DFT (LDA) predicts that AlAgYLa (space group P4mm) has a theoretical band gap of 0.00 eV.

HLE16 predicts that Cs2UO2Cl4 (space group C2/m) (+4.5% biaxial strain in the (010) plane) has a theoretical smallest direct gap of 1.603 eV.